First-principles data

According to EAM (force field), cubic FeNi (space group Pm-3m) (remark: doubtful: the cell and its end members may not have kept one structure) has a ΔE_mix vs. Im-3m Fe and Im-3m Ni of -52.87 meV atom⁻¹.